{"compound": "rhenium ditelluride", "space_group": "P1̄", "method": "r2SCAN+rVV10", "rigidity modulus [GPa]": 26.2, "E [GPa]": 65.5, "ν": 0.25, "D_calc [g/cm3]": 9.40, "B [GPa]": 30.4, "universal anisotropy index A^U": 9.8, "measured": "ReTe2 (orthorhombic, Pbca): density 9.712 g/cm³ (X-ray density)"}
{"compound": "HgCdTe₂", "space_group": "Cm", "method": "r2SCAN+rVV10", "rigidity modulus [GPa]": 12.9, "E [GPa]": 35.1, "ν": 0.36, "D_calc [g/cm3]": 6.80, "B [GPa]": 42.6, "universal anisotropy index A^U": 0.35}
{"compound": "La₆SbS₅", "space_group": "C2/m", "method": "r2SCAN+rVV10", "rigidity modulus [GPa]": 42.0, "E [GPa]": 107, "ν": 0.28, "D_calc [g/cm3]": 5.76, "B [GPa]": 79.8, "universal anisotropy index A^U": 2.0}
{"compound": "Y₂Mg₃Pd₂", "space_group": "C2/m", "method": "r2SCAN", "rigidity modulus [GPa]": 29.6, "E [GPa]": 77.6, "ν": 0.31, "D_calc [g/cm3]": 5.04, "B [GPa]": 68.2, "universal anisotropy index A^U": 0.68}
{"compound": "Zr3Au4Sn4", "space_group": "I-42m", "method": "r2SCAN", "rigidity modulus [GPa]": 41.9, "E [GPa]": 111, "ν": 0.32, "D_calc [g/cm3]": 9.54, "B [GPa]": 102, "universal anisotropy index A^U": 0.38}
{"compound": "Y2MgFeC", "space_group": "P4/mmm", "method": "r2SCAN", "rigidity modulus [GPa]": 50.2, "E [GPa]": 125, "ν": 0.24, "D_calc [g/cm3]": 4.60, "B [GPa]": 80.9, "universal anisotropy index A^U": 1.3}
{"compound": "Mg2NiTa2O8", "space_group": "C2/c", "method": "r2SCAN+U", "rigidity modulus [GPa]": 74.4, "E [GPa]": 193, "ν": 0.30, "D_calc [g/cm3]": 6.96, "B [GPa]": 158, "universal anisotropy index A^U": 0.21}
{"compound": "Fe₆OF₁₁", "space_group": "Cm", "method": "r2SCAN+U", "rigidity modulus [GPa]": 36.7, "E [GPa]": 99.3, "ν": 0.35, "D_calc [g/cm3]": 4.30, "B [GPa]": 113, "universal anisotropy index A^U": 1.7}
{"compound": "Co₄Al₃Si", "space_group": "P4/mmm", "method": "r2SCAN", "rigidity modulus [GPa]": 123, "E [GPa]": 308, "ν": 0.25, "D_calc [g/cm3]": 6.45, "B [GPa]": 202, "universal anisotropy index A^U": 0.35}
{"compound": "GdRuC₂", "space_group": "Cmcm", "method": "r2SCAN", "rigidity modulus [GPa]": 96.2, "E [GPa]": 244, "ν": 0.27, "D_calc [g/cm3]": 8.89, "B [GPa]": 171, "universal anisotropy index A^U": 1.0}
{"compound": "Gd₆MoO₁₂", "space_group": "R3̄", "method": "r2SCAN", "rigidity modulus [GPa]": 66.7, "E [GPa]": 174, "ν": 0.31, "D_calc [g/cm3]": 7.65, "B [GPa]": 149, "universal anisotropy index A^U": 0.11}
{"compound": "Ca₆RuGa₂", "space_group": "P6̄2m", "method": "r2SCAN", "rigidity modulus [GPa]": 18.9, "E [GPa]": 48.2, "ν": 0.27, "D_calc [g/cm3]": 3.18, "B [GPa]": 35.5, "universal anisotropy index A^U": 0.51}
{"compound": "Ca₂CrO₄Cl", "space_group": "Pbcm", "method": "r2SCAN+U", "rigidity modulus [GPa]": 38.8, "E [GPa]": 96.6, "ν": 0.25, "D_calc [g/cm3]": 3.17, "B [GPa]": 62.8, "universal anisotropy index A^U": 0.29}
{"compound": "AsTeS2", "space_group": "P1", "method": "r2SCAN+rVV10", "rigidity modulus [GPa]": 5.2, "E [GPa]": 12.8, "ν": 0.24, "D_calc [g/cm3]": 3.81, "B [GPa]": 7.1, "universal anisotropy index A^U": 6.4}
{"compound": "CuHf₂S₄", "space_group": "Fd3̄m", "method": "r2SCAN", "rigidity modulus [GPa]": 37.1, "E [GPa]": 98.8, "ν": 0.33, "D_calc [g/cm3]": 6.63, "B [GPa]": 98.6, "universal anisotropy index A^U": 0.04}
{"compound": "Ba2CaPd9", "space_group": "R-3m", "method": "r2SCAN", "rigidity modulus [GPa]": 31.2, "E [GPa]": 84.6, "ν": 0.36, "D_calc [g/cm3]": 8.92, "B [GPa]": 97.7, "universal anisotropy index A^U": 0.23}